An O atom (bonded to 1 Ga and 3 Zn; 2.74 Å from the defect) at an O vacancy (charge +2; the missing O was bonded to 1 In, 1 Ga and 1 Zn; nearest metals In at 2.1 Å, Zn at 2.2 Å, Ga at 2.4 Å, Zn at 2.9 Å and Zn at 3.0 Å) in a-InGaZnO₄ was studied in HSE06 on r2SCAN geometries (remark: such values missed their lab check; a learned potential made the glass), where its quadrupole coupling C_Q of ¹⁷O equals -3.31 MHz.